DFT results

| Formula | System | Theory | Remark | Separation between the Zn under attack and the departing O [angstrom] | Distance between the attacked Zn and the O of the molecule [angstrom] | Distance between the O of the molecule and the transferred H [angstrom] | Interatomic distance between the departing O and the migrating H [angstrom] |
|---|---|---|---|---|---|---|---|
| amorphous-phase InGaZnO4 | reaction Zn-O + H2O → Zn-OH + H-O of one molecule with one Zn-O bond, at one 1.97 Å bond picked for a low transition state, with the attacked Zn bonded to 4 O, and the leaving O to 2 Zn and 2 In at angles of 84°, 113° and 166° to the bond, with the molecule beside it, before it reacts | r2SCAN+rVV10 | a learned potential made the glass; other bonds change too | 1.97 | 2.79 | 0.99 | 2.84 |
| amorphous-phase Zn2SiO4 | reaction Zn-O + H2O → Zn-OH + H-O of one molecule with one Zn-O bond, at one 2.09 Å bond picked for a low product, with the attacked Zn bonded to 4 O, and the leaving O to 1 Si and 2 Zn at angles of 97° and 137° to the bond, with the molecule beside it, before it reacts | r2SCAN+rVV10 | a learned potential made the glass | 2.21 | 2.03 | 0.98 | 2.60 |